Relaxed structures from a DFT study of the reaction O-H* + SiMe4 → O-SiMe3* + CH4 (first ligand exchange) on amorphous SiO2 with 4.1 OH per nm²

They can include metastable forms, forms that only their symmetry keeps from distorting, and reference structures, such as a clean host or a free molecule. Many lattices were held, and may come from another functional. Learned potentials proposed many of the starting structures, and made any amorphous part.

A slab (4 C, 24 H, 60 O and 30 Si atoms), relaxed in r2SCAN+rVV10 with the first 34 atoms held:
118
Lattice="12.0481 0 0 -0.1842 12.0409 0 0 0 27.5" pbc="T T F"
H 6.495 8.504 6
H 1.397 2.37 6.221
H 5.891 4.253 6.189
H 11.44 11.547 6.236
O 0.269 11.59 6.618
O 0.771 2.226 6.933
O 8.161 3.645 7.092
H 10.634 4.226 7.212
Si 6.606 3.958 7.436
Si 6.571 8.685 7.449
Si 0.771 0.764 7.654
O 7.192 10.182 7.744
H 2.94 4.14 7.884
Si 9.444 3.98 8.027
O 5.941 2.668 8.148
O 7.549 7.546 8.092
O 5.076 8.57 8.086
O 2.237 0.405 8.21
O 6.488 5.182 8.481
O 9.145 0.083 8.704
O 11.695 0.874 8.784
O 9.067 5.368 8.81
O 3.884 10.753 8.875
O 9.703 2.679 8.951
Si 7.654 6.183 8.968
Si 7.948 10.878 9
Si 3.326 0.06 9.346
Si 10.2 1.178 9.301
Si 4.285 9.267 9.312
O 8.806 9.659 9.647
O 2.968 8.441 9.835
O 6.863 11.426 10.101
O 5.329 9.28 10.562
O 2.308 11.819 10.685
Si 3.021 4.298 9.329
O 3.019 5.893 9.454
O 4.473 1.163 9.664
Si 5.364 2.515 9.668
O 4.391 3.751 9.993
O 1.817 3.591 10.155
O 7.312 6.422 10.532
Si 2.849 7.018 10.571
O 6.527 2.61 10.813
O 10.34 1.09 10.903
Si 9.195 9.466 11.216
O 1.405 6.781 11.269
O 11.733 3.274 11.529
O 10.676 10.001 11.505
O 4.134 7.026 11.576
Si 1.301 3.315 11.669
O 8.996 7.954 11.713
Si 7.105 11.483 11.702
O 9.041 3.181 11.755
Si 10.456 2.368 11.902
Si 4.959 8.398 11.912
Si 7.618 2.431 11.998
Si 7.649 7.076 11.964
Si 2.007 0.284 12.142
O 7.957 0.853 12.072
O 8.173 10.353 12.108
O 1.955 1.92 12.225
O 0.322 11.804 12.367
O 6.406 7.997 12.496
O 1.682 4.576 12.645
Si 1.161 6.129 12.744
O 5.853 11.307 12.71
Si 11.424 10.587 12.812
O 3.97 9.255 12.854
O 7.924 6.021 13.148
O 11.698 6.164 13.329
O 2.755 11.618 13.271
O 10.718 1.85 13.398
O 0.241 9.342 13.361
O 7.159 2.77 13.523
O 1.958 7.183 13.704
O 10.354 11.241 13.873
H 3.907 4.786 13.97
Si 3.357 10.269 13.96
H 5.599 4.608 14.416
Si 1.157 8.452 14.371
H 7.996 10.328 14.391
Si 5.951 11.248 14.357
Si 10.351 0.711 14.481
H 4.827 6.192 14.521
C 4.669 5.121 14.68
Si 8.249 6.406 14.713
O 9.685 7.176 14.719
Si 7.406 1.832 14.841
Si 11.182 6.587 14.845
O 7.143 10.252 14.84
O 6.256 0.711 14.919
O 8.816 1.04 14.901
O 2.283 9.486 14.892
O 4.568 10.684 14.937
H 7.055 8.277 15.17
O 7.112 7.332 15.378
O 0.124 7.767 15.408
O 8.503 5.065 15.575
O 11.347 0.78 15.749
H 7.852 4.37 15.788
O 11.237 5.309 15.833
H 2.793 2.758 15.973
H 10.347 4.951 15.997
O 7.268 2.795 16.149
H 11.435 1.61 16.225
H 1.754 5.539 16.222
H 4.437 2.262 16.285
Si 4.121 4.788 16.438
H 6.419 2.784 16.605
C 3.663 2.97 16.606
H 2.813 6.876 16.699
C 2.612 5.809 16.843
H 5.737 6.307 17.523
H 3.388 2.715 17.635
H 6.378 4.682 17.621
C 5.452 5.261 17.674
H 2.309 5.669 17.885
H 5.067 5.163 18.695

A slab (4 C, 24 H, 60 O and 30 Si atoms), relaxed in r2SCAN+rVV10 with the first 34 atoms held:
118
Lattice="12.0481 0 0 -0.1842 12.0409 0 0 0 27.5" pbc="T T F"
H 6.495 8.504 6
H 1.397 2.37 6.221
H 5.891 4.253 6.189
H 11.44 11.547 6.236
O 0.269 11.59 6.618
O 0.771 2.226 6.933
O 8.161 3.645 7.092
H 10.634 4.226 7.212
Si 6.606 3.958 7.436
Si 6.571 8.685 7.449
Si 0.771 0.764 7.654
O 7.192 10.182 7.744
H 2.94 4.14 7.884
Si 9.444 3.98 8.027
O 5.941 2.668 8.148
O 7.549 7.546 8.092
O 5.076 8.57 8.086
O 2.237 0.405 8.21
O 6.488 5.182 8.481
O 9.145 0.083 8.704
O 11.695 0.874 8.784
O 9.067 5.368 8.81
O 3.884 10.753 8.875
O 9.703 2.679 8.951
Si 7.654 6.183 8.968
Si 7.948 10.878 9
Si 3.326 0.06 9.346
Si 10.2 1.178 9.301
Si 4.285 9.267 9.312
O 8.806 9.659 9.647
O 2.968 8.441 9.835
O 6.863 11.426 10.101
O 5.329 9.28 10.562
O 2.308 11.819 10.685
Si 3.03 4.299 9.331
O 3.048 5.896 9.457
O 4.47 1.161 9.657
Si 5.369 2.507 9.661
O 4.393 3.741 9.999
O 1.819 3.614 10.166
O 7.316 6.42 10.534
Si 2.858 7.019 10.571
O 6.56 2.596 10.759
O 10.376 1.108 10.9
Si 9.187 9.469 11.221
O 1.409 6.769 11.259
O 10.661 10.019 11.52
O 11.743 3.299 11.552
O 4.131 7.034 11.595
Si 1.308 3.326 11.679
O 9.008 7.95 11.706
Si 7.111 11.496 11.706
O 9.053 3.187 11.757
Si 10.467 2.378 11.912
Si 4.972 8.405 11.915
O 8.017 0.85 12.014
Si 7.631 2.416 11.963
Si 7.667 7.069 11.969
Si 2.003 0.288 12.139
O 8.144 10.332 12.109
O 1.964 1.927 12.224
O 0.321 11.811 12.373
O 6.411 7.98 12.499
O 1.713 4.584 12.666
Si 1.167 6.135 12.74
O 5.865 11.387 12.734
Si 11.401 10.614 12.829
O 4 9.271 12.867
O 7.938 6.013 13.152
O 11.712 6.167 13.338
O 2.757 11.626 13.266
O 10.734 1.857 13.407
O 7.058 2.758 13.425
O 0.216 9.365 13.39
O 1.966 7.203 13.69
H 5.738 4.651 13.815
O 10.331 11.277 13.88
Si 3.38 10.292 13.962
H 4.069 4.508 14.343
Si 1.16 8.473 14.365
Si 5.954 11.35 14.39
Si 10.27 0.747 14.487
H 8.014 10.459 14.51
C 5.052 4.873 14.644
Si 8.29 6.356 14.733
O 9.699 7.193 14.711
O 8.732 1.088 14.833
H 5.107 5.949 14.814
Si 7.344 1.979 14.869
Si 11.191 6.593 14.853
O 2.299 9.495 14.884
O 7.129 10.329 14.874
O 4.572 10.732 14.944
O 6.216 0.803 14.968
H 7.079 8.236 15.138
H 5.662 4.215 15.345
O 7.119 7.295 15.368
O 0.16 7.755 15.419
O 8.515 5.038 15.59
O 11.203 0.805 15.809
H 7.897 4.144 15.78
O 11.229 5.323 15.849
O 7.195 3.053 16.007
H 10.321 4.967 15.966
H 2.22 5.455 15.953
H 3.224 2.574 16.116
H 11.075 1.547 16.404
H 3.295 6.805 16.385
C 2.987 5.792 16.654
H 4.827 2.211 16.805
Si 4.418 4.632 16.762
C 3.95 2.857 16.883
H 6.209 6.175 17.405
H 2.521 5.839 17.646
C 5.799 5.242 17.804
H 3.481 2.69 17.86
H 6.599 4.503 17.867
H 5.404 5.442 18.807

A slab (4 C, 24 H, 60 O and 30 Si atoms), relaxed in r2SCAN+rVV10 with the first 34 atoms held:
118
Lattice="12.0481 0 0 -0.1842 12.0409 0 0 0 27.5" pbc="T T F"
H 6.495 8.504 6
H 1.397 2.37 6.221
H 5.891 4.253 6.189
H 11.44 11.547 6.236
O 0.269 11.59 6.618
O 0.771 2.226 6.933
O 8.161 3.645 7.092
H 10.634 4.226 7.212
Si 6.606 3.958 7.436
Si 6.571 8.685 7.449
Si 0.771 0.764 7.654
O 7.192 10.182 7.744
H 2.94 4.14 7.884
Si 9.444 3.98 8.027
O 5.941 2.668 8.148
O 7.549 7.546 8.092
O 5.076 8.57 8.086
O 2.237 0.405 8.21
O 6.488 5.182 8.481
O 9.145 0.083 8.704
O 11.695 0.874 8.784
O 9.067 5.368 8.81
O 3.884 10.753 8.875
O 9.703 2.679 8.951
Si 7.654 6.183 8.968
Si 7.948 10.878 9
Si 3.326 0.06 9.346
Si 10.2 1.178 9.301
Si 4.285 9.267 9.312
O 8.806 9.659 9.647
O 2.968 8.441 9.835
O 6.863 11.426 10.101
O 5.329 9.28 10.562
O 2.308 11.819 10.685
Si 3.032 4.3 9.331
O 3.052 5.897 9.456
O 4.47 1.161 9.658
Si 5.369 2.506 9.661
O 4.394 3.741 10
O 1.821 3.616 10.167
O 7.315 6.421 10.533
Si 2.858 7.019 10.571
O 6.56 2.595 10.759
O 10.377 1.108 10.9
Si 9.184 9.468 11.221
O 1.408 6.766 11.256
O 11.743 3.3 11.549
O 10.657 10.023 11.521
O 4.128 7.036 11.597
Si 1.308 3.328 11.678
O 9.007 7.949 11.708
Si 7.11 11.495 11.706
O 9.054 3.187 11.753
Si 10.467 2.38 11.91
Si 4.972 8.405 11.916
O 8.018 0.849 12.014
Si 7.632 2.415 11.963
Si 7.667 7.067 11.97
Si 2.001 0.29 12.137
O 8.141 10.33 12.11
O 1.965 1.929 12.224
O 0.318 11.815 12.37
O 6.411 7.979 12.499
O 1.71 4.585 12.669
Si 1.162 6.137 12.738
O 5.862 11.386 12.731
Si 11.398 10.619 12.828
O 4.001 9.272 12.869
O 7.934 6.006 13.149
O 11.707 6.168 13.334
O 2.751 11.627 13.266
O 10.735 1.861 13.405
O 7.062 2.756 13.425
O 0.212 9.37 13.388
O 1.96 7.208 13.686
H 5.735 4.664 13.764
O 10.333 11.281 13.884
Si 3.376 10.292 13.962
H 4.058 4.407 14.223
Si 1.152 8.475 14.363
Si 5.951 11.346 14.387
Si 10.274 0.752 14.488
H 8.003 10.438 14.497
C 5.006 4.818 14.571
Si 8.282 6.339 14.735
O 9.688 7.186 14.711
O 8.736 1.092 14.836
H 4.988 5.888 14.781
Si 7.346 1.977 14.869
Si 11.182 6.591 14.85
O 2.295 9.494 14.882
O 7.121 10.32 14.871
O 4.565 10.74 14.943
O 6.222 0.799 14.963
H 7.053 8.204 15.142
H 5.616 4.179 15.285
O 7.103 7.264 15.373
O 0.15 7.756 15.415
O 8.517 5.017 15.582
O 11.21 0.818 15.808
H 7.885 4.123 15.785
H 2.069 5.047 15.775
O 11.22 5.318 15.843
H 3.476 2.279 15.869
O 7.187 3.049 16.008
H 10.31 4.963 15.952
H 2.978 6.506 16.231
H 11.098 1.58 16.381
C 2.77 5.468 16.5
Si 4.304 4.458 16.667
C 3.992 2.648 16.76
H 4.918 2.088 16.885
H 5.927 6.16 17.355
H 2.259 5.472 17.47
H 3.336 2.454 17.617
C 5.596 5.192 17.743
H 6.46 4.53 17.818
H 5.169 5.348 18.74

A slab (4 C, 24 H, 60 O and 30 Si atoms), relaxed in r2SCAN+rVV10 with the first 34 atoms held:
118
Lattice="12.0481 0 0 -0.1842 12.0409 0 0 0 27.5" pbc="T T F"
H 6.495 8.504 6
H 1.397 2.37 6.221
H 5.891 4.253 6.189
H 11.44 11.547 6.236
O 0.269 11.59 6.618
O 0.771 2.226 6.933
O 8.161 3.645 7.092
H 10.634 4.226 7.212
Si 6.606 3.958 7.436
Si 6.571 8.685 7.449
Si 0.771 0.764 7.654
O 7.192 10.182 7.744
H 2.94 4.14 7.884
Si 9.444 3.98 8.027
O 5.941 2.668 8.148
O 7.549 7.546 8.092
O 5.076 8.57 8.086
O 2.237 0.405 8.21
O 6.488 5.182 8.481
O 9.145 0.083 8.704
O 11.695 0.874 8.784
O 9.067 5.368 8.81
O 3.884 10.753 8.875
O 9.703 2.679 8.951
Si 7.654 6.183 8.968
Si 7.948 10.878 9
Si 3.326 0.06 9.346
Si 10.2 1.178 9.301
Si 4.285 9.267 9.312
O 8.806 9.659 9.647
O 2.968 8.441 9.835
O 6.863 11.426 10.101
O 5.329 9.28 10.562
O 2.308 11.819 10.685
Si 3.015 4.297 9.329
O 3.009 5.893 9.458
O 4.472 1.165 9.661
Si 5.363 2.517 9.669
O 4.387 3.753 9.99
O 1.811 3.585 10.152
O 7.313 6.423 10.532
Si 2.849 7.02 10.574
O 6.524 2.618 10.816
O 10.342 1.088 10.903
Si 9.2 9.471 11.215
O 1.407 6.789 11.279
O 11.733 3.269 11.538
O 10.683 10.001 11.501
O 4.138 7.026 11.573
O 9.042 3.182 11.745
Si 1.302 3.313 11.67
O 9.001 7.958 11.708
Si 7.107 11.484 11.703
Si 10.452 2.366 11.903
Si 4.963 8.398 11.912
Si 7.617 2.436 12
Si 7.656 7.08 11.962
Si 2.008 0.283 12.142
O 7.952 0.857 12.065
O 8.181 10.359 12.107
O 1.955 1.918 12.223
O 0.327 11.797 12.375
O 6.409 7.995 12.496
O 1.687 4.576 12.64
O 5.856 11.299 12.711
Si 1.169 6.126 12.75
Si 11.427 10.578 12.815
O 3.971 9.252 12.855
O 7.943 6.027 13.144
H 4.835 4.797 13.175
O 11.708 6.163 13.343
O 2.763 11.619 13.266
O 10.698 1.843 13.402
O 0.236 9.327 13.363
O 7.174 2.778 13.525
O 1.968 7.18 13.713
O 10.356 11.228 13.877
Si 3.362 10.27 13.958
C 4.622 4.681 14.238
H 4.168 3.704 14.412
Si 1.165 8.451 14.374
H 7.999 10.341 14.437
Si 5.95 11.254 14.358
Si 10.332 0.697 14.478
H 3.941 5.468 14.56
Si 8.27 6.401 14.709
O 9.702 7.179 14.732
Si 7.4 1.837 14.843
H 5.552 4.756 14.801
O 6.243 0.72 14.906
O 8.789 0.988 14.886
Si 11.2 6.585 14.86
O 2.281 9.496 14.889
O 7.132 10.252 14.856
O 4.567 10.685 14.939
H 7.008 8.226 15.172
O 7.117 7.29 15.395
O 0.146 7.761 15.425
O 8.532 5.056 15.565
H 7.9 4.318 15.668
O 11.316 0.789 15.756
O 11.255 5.313 15.855
H 10.367 4.936 15.985
H 11.487 1.655 16.134
O 7.27 2.816 16.11
H 5.029 1.176 17.517
H 4.872 4.253 17.452
H 6.334 5.231 17.616
Si 6.862 2.82 17.744
H 6.547 0.367 17.92
C 5.823 4.336 17.987
C 5.939 1.255 18.118
H 9.02 3.823 18.406
H 9.103 2.052 18.451
C 8.469 2.916 18.672
H 5.599 4.497 19.045
H 5.648 1.226 19.173
H 8.302 2.936 19.752

A slab (4 C, 24 H, 60 O and 30 Si atoms), relaxed in r2SCAN+rVV10 with the first 34 atoms held:
118
Lattice="12.0481 0 0 -0.1842 12.0409 0 0 0 27.5" pbc="T T F"
H 6.495 8.504 6
H 1.397 2.37 6.221
H 5.891 4.253 6.189
H 11.44 11.547 6.235
O 0.269 11.591 6.618
O 0.771 2.226 6.933
O 8.161 3.645 7.092
H 10.633 4.226 7.212
Si 6.606 3.958 7.436
Si 6.571 8.685 7.449
Si 0.771 0.764 7.654
O 7.192 10.182 7.743
H 2.94 4.14 7.884
Si 9.444 3.98 8.027
O 5.941 2.668 8.148
O 7.549 7.546 8.092
O 5.076 8.57 8.086
O 2.237 0.405 8.21
O 6.488 5.182 8.481
O 9.145 0.083 8.704
O 11.695 0.874 8.784
O 9.067 5.368 8.81
O 3.884 10.753 8.875
O 9.703 2.679 8.951
Si 7.654 6.183 8.968
Si 7.948 10.878 9
Si 3.326 0.06 9.347
Si 10.2 1.178 9.301
Si 4.285 9.267 9.312
O 8.806 9.659 9.647
O 2.968 8.441 9.835
O 6.863 11.426 10.101
O 5.329 9.28 10.562
O 2.308 11.819 10.685
Si 3.018 4.297 9.331
O 3.005 5.893 9.466
O 4.471 1.166 9.662
Si 5.368 2.516 9.671
O 4.389 3.751 9.99
O 1.813 3.592 10.159
O 7.315 6.418 10.535
Si 2.849 7.023 10.579
O 6.533 2.619 10.812
O 10.35 1.085 10.902
Si 9.201 9.467 11.213
O 1.408 6.793 11.294
O 11.732 3.269 11.546
O 10.692 9.986 11.484
O 4.134 7.031 11.583
Si 1.299 3.312 11.672
O 9.001 7.953 11.711
Si 7.114 11.485 11.704
O 9.052 3.175 11.77
Si 10.459 2.352 11.916
Si 4.96 8.405 11.913
O 7.97 0.856 12.045
Si 7.62 2.43 12.007
Si 7.65 7.082 11.964
Si 2.018 0.287 12.142
O 8.188 10.359 12.104
O 1.961 1.923 12.228
O 0.338 11.794 12.362
O 6.408 8.006 12.49
O 1.677 4.575 12.655
O 5.869 11.312 12.722
Si 1.172 6.128 12.763
Si 11.443 10.571 12.789
O 3.967 9.262 12.852
O 7.92 6.044 13.167
O 0.264 9.318 13.325
O 2.773 11.632 13.271
O 10.738 1.814 13.404
O 11.706 6.16 13.364
O 7.159 2.761 13.523
O 1.968 7.172 13.738
H 4.074 4.421 13.822
O 10.382 11.207 13.86
Si 3.378 10.286 13.961
Si 1.179 8.47 14.365
Si 5.971 11.266 14.373
Si 10.334 0.67 14.475
H 8.031 10.383 14.489
H 5.631 4.441 14.644
C 4.587 4.752 14.731
H 4.568 5.847 14.746
Si 8.218 6.472 14.722
O 9.674 7.22 14.72
O 8.793 0.962 14.844
Si 11.169 6.653 14.842
O 6.277 0.717 14.939
Si 7.419 1.853 14.872
O 2.291 9.509 14.889
O 7.146 10.244 14.852
O 4.586 10.685 14.939
H 7.02 8.349 15.142
H 3.27 1.831 15.272
H 1.496 4.276 15.405
O 7.084 7.404 15.363
O 0.131 7.806 15.415
O 8.354 5.125 15.629
O 11.287 0.737 15.779
O 11.072 5.398 15.879
H 9.262 4.988 15.956
H 7.566 3.712 16.051
C 3.655 2.192 16.232
O 7.32 2.77 16.177
H 11.91 5.019 16.183
Si 3.776 4.054 16.265
C 1.993 4.675 16.299
H 1.938 5.768 16.291
H 4.621 1.714 16.399
H 11.075 1.369 16.468
H 2.972 1.841 17.013
H 1.487 4.297 17.196
H 5.678 4.226 17.832
C 4.666 4.64 17.798
H 4.75 5.731 17.817
H 4.149 4.325 18.709

A slab (4 C, 24 H, 60 O and 30 Si atoms), relaxed in r2SCAN+rVV10 with the first 34 atoms held:
118
Lattice="12.0481 0 0 -0.1842 12.0409 0 0 0 27.5" pbc="T T F"
H 6.495 8.504 6
H 1.397 2.37 6.221
H 5.891 4.253 6.189
H 11.44 11.547 6.235
O 0.269 11.591 6.618
O 0.771 2.226 6.933
O 8.161 3.645 7.092
H 10.633 4.226 7.212
Si 6.606 3.958 7.436
Si 6.571 8.685 7.449
Si 0.771 0.764 7.654
O 7.192 10.182 7.743
H 2.94 4.14 7.884
Si 9.444 3.98 8.027
O 5.941 2.668 8.148
O 7.549 7.546 8.092
O 5.076 8.57 8.086
O 2.237 0.405 8.21
O 6.488 5.182 8.481
O 9.145 0.083 8.704
O 11.695 0.874 8.784
O 9.067 5.368 8.81
O 3.884 10.753 8.875
O 9.703 2.679 8.951
Si 7.654 6.183 8.968
Si 7.948 10.878 9
Si 3.326 0.06 9.347
Si 10.2 1.178 9.301
Si 4.285 9.267 9.312
O 8.806 9.659 9.647
O 2.968 8.441 9.835
O 6.863 11.426 10.101
O 5.329 9.28 10.562
O 2.308 11.819 10.685
Si 3.02 4.297 9.33
O 3.004 5.893 9.468
O 4.471 1.166 9.662
Si 5.369 2.516 9.672
O 4.391 3.753 9.99
O 1.815 3.588 10.154
O 7.315 6.419 10.534
Si 2.847 7.023 10.58
O 6.53 2.618 10.816
O 10.353 1.088 10.901
Si 9.198 9.467 11.214
O 1.405 6.797 11.292
O 11.731 3.277 11.532
O 10.686 9.993 11.489
O 4.132 7.032 11.584
Si 1.297 3.314 11.666
O 9 7.954 11.711
Si 7.112 11.487 11.703
O 9.051 3.179 11.762
Si 10.459 2.361 11.907
Si 4.959 8.405 11.914
O 7.975 0.856 12.038
Si 7.622 2.43 12.008
Si 7.65 7.081 11.964
Si 2.014 0.289 12.141
O 8.183 10.357 12.106
O 1.955 1.924 12.225
O 0.334 11.796 12.362
O 6.408 8.005 12.491
O 1.674 4.577 12.647
O 5.867 11.318 12.721
Si 1.169 6.13 12.759
Si 11.437 10.576 12.794
O 3.966 9.263 12.853
O 7.921 6.042 13.165
O 0.257 9.322 13.329
O 2.767 11.633 13.27
O 10.743 1.831 13.397
O 11.704 6.161 13.363
O 7.173 2.753 13.528
H 4.089 4.242 13.738
O 1.965 7.175 13.733
O 10.38 11.212 13.873
Si 3.374 10.287 13.96
Si 1.175 8.469 14.363
H 8.014 10.36 14.442
Si 5.969 11.267 14.373
Si 10.346 0.694 14.467
H 5.612 4.419 14.606
C 4.547 4.66 14.64
H 4.453 5.751 14.586
Si 8.216 6.464 14.723
O 9.668 7.223 14.721
O 8.797 0.938 14.836
Si 11.163 6.649 14.841
O 7.143 10.239 14.844
O 6.28 0.714 14.944
Si 7.43 1.843 14.877
O 2.284 9.511 14.888
O 4.581 10.689 14.939
H 7.007 8.332 15.14
H 3.241 1.746 15.302
H 1.445 4.176 15.334
O 7.077 7.389 15.364
O 0.126 7.805 15.414
O 8.355 5.115 15.626
O 11.335 0.931 15.727
H 9.269 4.967 15.934
O 11.052 5.394 15.872
H 7.58 3.698 16.061
H 11.869 4.94 16.125
C 3.634 2.147 16.243
O 7.328 2.757 16.182
Si 3.736 4.011 16.195
C 1.949 4.612 16.206
H 1.89 5.703 16.158
H 4.604 1.682 16.422
H 11.263 0.357 16.492
H 2.957 1.829 17.044
H 1.449 4.267 17.12
C 4.616 4.679 17.7
H 4.682 5.771 17.668
H 5.636 4.286 17.751
H 4.105 4.398 18.625

A slab (4 C, 24 H, 60 O and 30 Si atoms), relaxed in r2SCAN+rVV10 with the first 34 atoms held:
118
Lattice="12.0481 0 0 -0.1842 12.0409 0 0 0 27.5" pbc="T T F"
H 6.495 8.504 6
H 1.397 2.37 6.221
H 5.891 4.253 6.189
H 11.44 11.547 6.235
O 0.269 11.591 6.618
O 0.771 2.226 6.933
O 8.161 3.645 7.092
H 10.633 4.226 7.212
Si 6.606 3.958 7.436
Si 6.571 8.685 7.449
Si 0.771 0.764 7.654
O 7.192 10.182 7.743
H 2.94 4.14 7.884
Si 9.444 3.98 8.027
O 5.941 2.668 8.148
O 7.549 7.546 8.092
O 5.076 8.57 8.086
O 2.237 0.405 8.21
O 6.488 5.182 8.481
O 9.145 0.083 8.704
O 11.695 0.874 8.784
O 9.067 5.368 8.81
O 3.884 10.753 8.875
O 9.703 2.679 8.951
Si 7.654 6.183 8.968
Si 7.948 10.878 9
Si 3.326 0.06 9.347
Si 10.2 1.178 9.301
Si 4.285 9.267 9.312
O 8.806 9.659 9.647
O 2.968 8.441 9.835
O 6.863 11.426 10.101
O 5.329 9.28 10.562
O 2.308 11.819 10.685
Si 3.022 4.299 9.329
O 3.02 5.895 9.453
O 4.472 1.164 9.661
Si 5.365 2.515 9.668
O 4.393 3.753 9.991
O 1.82 3.59 10.155
O 7.311 6.421 10.532
Si 2.85 7.018 10.572
O 6.529 2.61 10.813
O 10.34 1.088 10.903
Si 9.197 9.465 11.215
O 1.405 6.778 11.269
O 11.734 3.273 11.523
O 10.678 9.997 11.502
O 4.135 7.027 11.575
Si 1.302 3.314 11.668
O 8.996 7.953 11.712
Si 7.106 11.483 11.702
O 9.045 3.18 11.752
Si 10.458 2.367 11.901
Si 4.959 8.399 11.912
Si 7.621 2.431 11.998
Si 7.649 7.076 11.965
Si 2.006 0.283 12.142
O 7.957 0.853 12.071
O 8.176 10.354 12.108
O 1.955 1.919 12.224
O 0.322 11.801 12.363
O 6.407 8 12.494
O 1.681 4.574 12.647
Si 1.162 6.128 12.745
O 5.853 11.306 12.71
Si 11.426 10.583 12.81
O 3.97 9.256 12.856
O 7.921 6.025 13.152
O 11.699 6.164 13.33
O 2.754 11.616 13.27
O 10.724 1.847 13.396
O 0.243 9.339 13.359
O 7.168 2.77 13.524
O 1.959 7.183 13.704
H 3.927 4.758 13.931
O 10.355 11.237 13.87
Si 3.357 10.268 13.962
H 5.61 4.551 14.404
Si 1.158 8.451 14.372
H 7.99 10.314 14.376
Si 5.951 11.245 14.356
Si 10.356 0.707 14.478
H 4.853 6.14 14.535
C 4.68 5.067 14.663
Si 8.245 6.41 14.718
O 9.684 7.175 14.718
Si 7.414 1.828 14.84
Si 11.181 6.585 14.845
O 7.142 10.246 14.836
O 6.263 0.708 14.918
O 8.821 1.033 14.895
O 2.282 9.486 14.894
O 4.567 10.685 14.939
H 7.047 8.279 15.175
O 7.109 7.335 15.384
O 0.124 7.763 15.409
O 8.496 5.07 15.582
O 11.352 0.778 15.745
H 7.847 4.375 15.795
O 11.229 5.303 15.827
H 2.86 2.635 15.858
H 10.337 4.954 16
H 11.477 1.621 16.188
H 4.497 2.175 16.247
O 7.28 2.787 16.151
H 1.719 5.36 16.155
Si 4.106 4.694 16.403
C 3.693 2.862 16.534
H 6.438 2.761 16.619
H 2.718 6.732 16.655
C 2.556 5.658 16.792
H 3.375 2.592 17.546
H 5.64 6.252 17.538
H 6.35 4.657 17.618
C 5.399 5.192 17.668
H 2.239 5.504 17.828
H 5.006 5.062 18.681

A slab (4 C, 24 H, 60 O and 30 Si atoms), relaxed in r2SCAN+rVV10 with the first 34 atoms held:
118
Lattice="12.0481 0 0 -0.1842 12.0409 0 0 0 27.5" pbc="T T F"
H 6.495 8.504 6
H 1.397 2.37 6.221
H 5.891 4.253 6.189
H 11.44 11.547 6.236
O 0.269 11.59 6.618
O 0.771 2.226 6.933
O 8.161 3.645 7.092
H 10.634 4.226 7.212
Si 6.606 3.958 7.436
Si 6.571 8.685 7.449
Si 0.771 0.764 7.654
O 7.192 10.182 7.744
H 2.94 4.14 7.884
Si 9.444 3.98 8.027
O 5.941 2.668 8.148
O 7.549 7.546 8.092
O 5.076 8.57 8.086
O 2.237 0.405 8.21
O 6.488 5.182 8.481
O 9.145 0.083 8.704
O 11.695 0.874 8.784
O 9.067 5.368 8.81
O 3.884 10.753 8.875
O 9.703 2.679 8.951
Si 7.654 6.183 8.968
Si 7.948 10.878 9
Si 3.326 0.06 9.346
Si 10.2 1.178 9.301
Si 4.285 9.267 9.312
O 8.806 9.659 9.647
O 2.968 8.441 9.835
O 6.863 11.426 10.101
O 5.329 9.28 10.562
O 2.308 11.819 10.685
Si 3.02 4.297 9.33
O 3.005 5.892 9.467
O 4.471 1.166 9.662
Si 5.368 2.516 9.672
O 4.39 3.752 9.991
O 1.814 3.589 10.154
O 7.316 6.419 10.535
Si 2.848 7.023 10.579
O 6.53 2.619 10.817
O 10.355 1.089 10.901
Si 9.197 9.468 11.214
O 1.405 6.797 11.29
O 11.732 3.277 11.537
O 10.685 9.993 11.489
O 4.131 7.031 11.585
Si 1.298 3.314 11.667
O 9.001 7.954 11.712
Si 7.112 11.488 11.704
O 9.051 3.181 11.758
Si 10.458 2.361 11.908
Si 4.96 8.405 11.913
O 7.977 0.856 12.033
Si 7.623 2.43 12.006
Si 7.651 7.081 11.964
Si 2.013 0.289 12.14
O 8.181 10.356 12.106
O 1.956 1.924 12.225
O 0.333 11.796 12.362
O 6.407 8.003 12.491
O 1.676 4.578 12.646
O 5.866 11.324 12.723
Si 1.169 6.129 12.756
Si 11.436 10.575 12.794
O 3.967 9.263 12.853
O 7.924 6.044 13.167
O 0.257 9.321 13.329
O 2.764 11.632 13.271
O 10.735 1.83 13.399
O 11.704 6.162 13.359
O 7.178 2.752 13.527
O 1.965 7.174 13.73
H 4.15 3.887 13.758
O 10.38 11.211 13.875
Si 3.373 10.286 13.959
H 4.29 5.56 14.315
Si 1.175 8.467 14.361
Si 5.963 11.276 14.375
Si 10.339 0.692 14.468
H 8.014 10.383 14.467
H 5.615 4.425 14.578
C 4.527 4.52 14.568
Si 8.218 6.468 14.724
O 9.671 7.223 14.726
O 8.786 0.924 14.831
Si 11.165 6.645 14.839
O 7.136 10.248 14.849
O 6.264 0.725 14.946
Si 7.427 1.843 14.877
O 2.284 9.509 14.887
O 4.578 10.691 14.939
H 7.001 8.335 15.132
H 1.467 4.017 15.35
O 7.077 7.395 15.362
O 0.129 7.801 15.413
O 8.352 5.123 15.632
O 11.322 0.934 15.73
H 3.436 1.658 15.731
H 9.268 4.967 15.931
O 11.055 5.385 15.863
H 1.857 5.641 16
H 7.588 3.7 16.058
H 11.869 4.91 16.09
O 7.342 2.758 16.182
Si 3.775 4.072 16.221
C 1.955 4.564 16.167
H 11.26 0.354 16.492
C 3.814 2.239 16.578
H 4.824 1.887 16.796
H 1.47 4.304 17.116
H 3.183 2.011 17.444
H 4.611 6.113 17.364
C 4.621 5.04 17.576
H 5.668 4.734 17.666
H 4.145 4.88 18.548
